Simulation summary

Within mBEEF, wurtzite CdSe (space group P63mc) (+2% biaxial strain in the (10-10) plane, other dimensions held) is found to have an energy difference ΔE with respect to the unstrained lattice of 5.827 meV/atom and an average of the two in-plane principal stresses (tension taken as positive) of 1.972 GPa.
Within PBEsol, Pd4InGaAl4 (space group C2/m) (ε_[001] = -1%, uniaxial) is found to have a lowest zone-center optical phonon frequency (negative if imaginary) of 57.69 cm⁻¹.
BaLaAuTe3 (space group P21/m) was studied in PBEsol, where its crystallographic density Dx equals 6.971 g/cc, its mean nearest-neighbour (NN) spacing equals 3.020 Å, its unit-cell edge length a equals 9.312 Å, its b-axis length equals 4.513 Å, its lattice constant c equals 9.993 Å and its angle between the a and c axes of the conventional cell equals 103.8 degrees.
Within r2SCAN, RbLaSe2 (space group P-3m1) is found to have a directionally averaged lattice thermal conductivity κL at 300 K of 2.168 W/m-K, a κL (⊥ c, 300 K) of 2.639 W/m-K, a lattice thermal conductivity κL along c at 300 K of 1.227 W/m-K and an average lattice thermal conductivity of the isotopically pure crystal at 300 K of 2.185 W/m-K.
Within HSE06, Sc2YAl2N5 (space group R3m) ((0001)-plane biaxial strain: +1.5%) is found to have an out-of-plane strain ε⊥ for the (0001) orientation of -0.544 %.
Within r²SCAN+rVV10, Ti3Cu (space group Pm-3n) (remark: doubtful: it includes the strain energy of another functional's geometry) is found to have a ΔHf of 0.0 eV per atom.
HfZr2TiO8 (space group I-42m) ((001)-plane biaxial strain: +2%) was studied in HSEsol, where its calculated Eg equals 5.1 eV.
TiZr3Nb2N6 (space group P-6m2) was studied in r2SCAN, where its average DOS within approximately ±0.4 eV of the Fermi level equals 0.383 states/eV per atom.
Within r2SCAN, Mg2CdSe2Te (space group Cmc21) is found to have a unit-cell edge length a of 13.13 Å, a b-axis length of 7.532 Å, a lattice constant c of 7.092 Å, a crystallographic density Dx of 4.228 g/cc and a mean nearest-neighbour (NN) spacing of 2.629 Å.
MgTi2Au3 (space group P4/mmm) was studied in PBEsol, where its bulk elastic modulus equals 115 GPa.
Within r2SCAN, YAgSeS (space group P3m1) (2 + 2 superlattice) is found to have a crystallographic density Dx of 5.144 g/cc, a mean nearest-neighbour (NN) spacing of 2.624 Å, a unit-cell edge length a of 4.110 Å, a lattice constant c of 13.59 Å, an average bond length from S to its 4 closest atoms of 2.672 Å and an average bond length from Se to its 4 closest atoms of 2.760 Å.
Y6Co4NiPd (space group I4/mmm) (-1.2% uniaxial strain along [100]) was studied in PBEsol, where its average DOS within approximately ±0.4 eV of the Fermi level equals 0.619 states/eV per atom, its spin polarization near the Fermi level equals -5.17 %, its largest local spin magnetic moment μ_spin equals 0.671 μ_B, its energy difference ΔE with respect to the unstrained lattice equals 0.959 meV/atom and its uniaxial normal stress (compression negative) equals -1.134 GPa.